Computed values

clean TiN(100) surface, reaction Ru(EtCp)(dmpd) → Ru(dmpd)* + EtCp* (Ru(EtCp)(dmpd) = (2,4-dimethylpentadienyl)(ethylcyclopentadienyl)ruthenium) at a full inhibitor layer of pyridine (bound by pyridine → C5H4N* + ½ H2; 4.5 per nm²), less one molecule per cell,, 10 Pa gas pressure, 1.78 nm² cell by transition-state theory on r2SCAN+rVV10 (remark: not checked against measurements; from a constrained structure, not a true saddle; with estimated vibrations) → log10 of the reaction probability at 250 °C -59.1
gas-phase reaction HfCp2Cl2 + HOSiH2OSiH2OH → Hf(OSiH2OSiH2OH)CpCl2 + CpH, second reactant: a molecular model of a pair of neighbouring silanols; surface modeled: silica by transition-state theory with Eckart tunneling on ωB97M-V//ωB97X-D3(BJ) (remark: not checked against measurements; a proton relay through the neighboring OH wasn't searched, and can be far lower) → log10 of the reaction efficiency k/k_coll at 100 °C in the high-pressure limit -13.0, log10 of the reaction efficiency k/k_coll at 200 °C in the high-pressure limit -11.9, log10 of the reaction efficiency k/k_coll at 300 °C in the high-pressure limit -11.2, log10 of the reaction efficiency k/k_coll at 400 °C in the high-pressure limit -10.6
gas-phase NH3 activation by MoCl4 through oxidative addition to yield MoH(NH2)Cl4 by transition-state theory with Eckart tunneling on ωB97M-V//ωB97X-D3(BJ) (remark: this method missed its lab check on rates; needs a change of spin, so may be far slower; may be far slower at low pressure) → common logarithm of the limiting high-pressure reaction probability per collision via the singlet route at 100 °C -29.9, common logarithm of the limiting high-pressure reaction probability per collision via the singlet route at 200 °C -24.6, common logarithm of the limiting high-pressure reaction probability per collision via the singlet route at 300 °C -21.1, common logarithm of the limiting high-pressure reaction probability per collision via the singlet route at 400 °C -18.5
bare (110) face of tungsten, reaction [C2H3O2]* + WCl5 → Cl* + [C2H3O2]WCl4* at a full inhibitor layer of acetic acid (bound by AcOH → C2H3O2* + ½ H2; 7.4 per nm²), less one molecule per cell,, 10 Pa gas pressure, 1.48 nm² cell by transition-state theory on rev-vdW-DF2//r2SCAN+rVV10 (remark: not checked against measurements; a structure isn't fully relaxed; an upper limit; each molecule is taken to wait as the bound ion; from a constrained structure, not a true saddle; the true top may be higher; with estimated vibrations) → log10 of the reaction probability at 400 °C -13.7
bare (110) face of molybdenum, reaction Mo(PhEt)2 → C16H19Mo* + H* (by C-H scission; Mo(PhEt)2 = bis(ethylbenzene)molybdenum) at a full inhibitor layer of bis(dimethylamino)dimethylsilane (bound by SiMe2(NMe2)2 → SiC6H17N2* + ½ H2; 2.0 per nm²), 10 Pa gas pressure, 1.54 nm² cell by transition-state theory on optB88-vdW//r2SCAN+rVV10 (remark: not checked against measurements; a structure isn't fully relaxed; the inhibitors move aside, over an unknown barrier; with estimated vibrations) → log10 of the reaction probability at 250 °C -8.6
gas-phase NH3 activation by Ni(PF3)3 through oxidative addition to yield NiH(NH2)(PF3)3 by transition-state theory with Eckart tunneling on ωB97M-V//ωB97X-D3(BJ) (remark: this method missed its lab check on rates; needs a change of spin, so may be far slower; may be far slower at low pressure; a path in another spin may be far faster) → log_10 P_rxn per collision (triplet PES, T = 100 °C, high-pressure limit) -41.0, log_10 P_rxn per collision (triplet PES, T = 200 °C, high-pressure limit) -33.1, log_10 P_rxn per collision (triplet PES, T = 300 °C, high-pressure limit) -27.9, log_10 P_rxn per collision (triplet PES, T = 400 °C, high-pressure limit) -24.2
gas-phase abstraction Co(tmeda)Cl2 + H → Co(tmeda)Cl + HCl, tmeda: tetramethylethylenediamine by transition-state theory with Eckart tunneling on ωB97M-V//ωB97X-D3(BJ) (remark: not checked against measurements; in ωB97M-V at 300 °C it's limited by collisions, so only an upper bound; overstated, as the saddle lies below the reactants) → log10 of the reaction efficiency k/k_coll at 100 °C in the high-pressure limit 0.0, log10 of the reaction efficiency k/k_coll at 200 °C in the high-pressure limit 0.0, log10 of the reaction efficiency k/k_coll at 300 °C in the high-pressure limit 0.0, log10 of the reaction efficiency k/k_coll at 400 °C in the high-pressure limit 0.0
OH-terminated amorphous SiO2 (4.1 OH nm⁻²), reaction [C4H12NSi]* + Ru(cymene)(chd) → [C4H12NSi]Ru(cymene)* + chd (Ru(cymene)(chd) = (1,3-cyclohexadiene)(p-cymene)ruthenium) at a full inhibitor layer of bis(dimethylamino)dimethylsilane (bound by SiMe2(NMe2)2 + H* → SiC4H12N* + C2H7N; 2.1 per nm²), 10 Pa gas pressure, 1.45 nm² cell by transition-state theory on r2SCAN+rVV10 (remark: not checked against measurements; no saddle was found; one patch of a glass that a learned potential made; the products lie above the transition state; the slab has a lower form; with estimated vibrations) → log10 of the reaction probability at 250 °C -29.6
gas-phase abstraction from GeH4 by CH3 to form GeH3 and CH4 by transition-state theory with Eckart tunneling on ωB97M-V//ωB97X-D3(BJ) → log10 of the reaction efficiency k/k_coll at 100 °C in the high-pressure limit -5.0, log10 of the reaction efficiency k/k_coll at 200 °C in the high-pressure limit -4.4, log10 of the reaction efficiency k/k_coll at 300 °C in the high-pressure limit -3.9, log10 of the reaction efficiency k/k_coll at 400 °C in the high-pressure limit -3.6
OH-terminated amorphous HfO2 (6.7 OH nm⁻²), reaction [C2H5O]* + Hf(OtBu)4 → OtBu* + [C2H5O]Hf(OtBu)3 (Hf(OtBu)4 = tetrakis(tert-butoxo)hafnium) at a full inhibitor layer of ethanol (bound by EtOH + OH* → C2H5O* + H2O; 5.9 per nm²), 10 Pa gas pressure, 1.19 nm² cell by transition-state theory on HSE06-D3(BJ)//r2SCAN+rVV10 (remark: not checked against measurements; from a constrained structure, not a true saddle; one patch of a glass that a learned potential made; the constraint may raise the top; with estimated vibrations) → log10 of the reaction probability at 250 °C -32.5
AlN(0001), with NH2 on three in four of the top Al atoms and NH3 on the rest, carrying the product of N-H* + RuO4 → N-RuO3(OH)*, reaction RuO3(OH)* + H2 → (RuO3(OH)·H2)* (with its H-H bond parted), 1.00 nm² cell, gas at 10 Pa by transition-state theory on HSE06-D3(BJ)//r2SCAN+rVV10 (remark: not checked against measurements; a higher saddle may lie on the way; the polar slab has an unscreened field; the reference surface relaxed to a lower form; the surface rearranged as it relaxed) → log10 of the reaction probability at 250 °C -6.3
gas-phase reaction Hf(MeCp)2(CH3)2 + B(OH)(OSiH3)2 → Hf(OB(OSiH3)2)(MeCp)2(CH3) + CH4, second reactant: a molecular model of boron's hydroxyl; surface modeled: silica by transition-state theory with Eckart tunneling on ωB97M-V//ωB97X-D3(BJ) (remark: not checked against measurements) → log10 of the reaction efficiency k/k_coll at 100 °C in the high-pressure limit -11.2, log10 of the reaction efficiency k/k_coll at 200 °C in the high-pressure limit -10.6, log10 of the reaction efficiency k/k_coll at 300 °C in the high-pressure limit -10.2, log10 of the reaction efficiency k/k_coll at 400 °C in the high-pressure limit -9.9
gas-phase reaction WF6 + Si(OH)(CH3)(OSiH3)2 → W(OSi(CH3)(OSiH3)2)F5 + HF, second reactant: a molecular model of a silanol beside a methyl; surface modeled: a low-k organosilicate by transition-state theory with Eckart tunneling on ωB97M-V//ωB97X-D3(BJ) (remark: not checked against measurements) → log10 of the reaction efficiency k/k_coll at 100 °C in the high-pressure limit -13.4, log10 of the reaction efficiency k/k_coll at 200 °C in the high-pressure limit -12.0, log10 of the reaction efficiency k/k_coll at 300 °C in the high-pressure limit -11.1, log10 of the reaction efficiency k/k_coll at 400 °C in the high-pressure limit -10.4
gas-phase reaction Rh(CH2CHCH2)3 + HI → Rh(CH2CHCH2)2I + CH3CHCH2 by transition-state theory with Eckart tunneling on ωB97M-V//ωB97X-D3(BJ) (remark: this method missed its lab check on rates) → log10 of the reaction efficiency k/k_coll at 100 °C in the high-pressure limit -8.7, log10 of the reaction efficiency k/k_coll at 200 °C in the high-pressure limit -7.9, log10 of the reaction efficiency k/k_coll at 300 °C in the high-pressure limit -7.3, log10 of the reaction efficiency k/k_coll at 400 °C in the high-pressure limit -6.9
gas-phase reaction IrF6 + HI → IrF5I + HF by transition-state theory with Eckart tunneling on ωB97M-V//ωB97X-D3(BJ) (remark: this method missed its lab check on rates; overstated, as the saddle lies below the reactants; strong spin-orbit coupling is left out) → log10 of the reaction efficiency k/k_coll at 100 °C in the high-pressure limit -2.0, log10 of the reaction efficiency k/k_coll at 200 °C in the high-pressure limit -2.0, log10 of the reaction efficiency k/k_coll at 300 °C in the high-pressure limit -1.9, log10 of the reaction efficiency k/k_coll at 400 °C in the high-pressure limit -1.9
native oxide of molybdenum, modeled as amorphous MoO3 with 4.1 OH per nm², reaction O-H* + Mo(NtBu)2(NMe2)2 → O-Mo(NtBu)2(NMe2)* + HNMe2 (Mo(NtBu)2(NMe2)2 = bis(tert-butylimido)bis(dimethylamido)molybdenum), 10 Pa gas pressure, 1.46 nm² cell by transition-state theory on rev-vdW-DF2//r2SCAN+rVV10 (remark: this method missed its lab check on sticking probabilities; an upper limit; no saddle was found; one patch of a glass that a learned potential made) → log10 of the reaction probability at 250 °C 0.0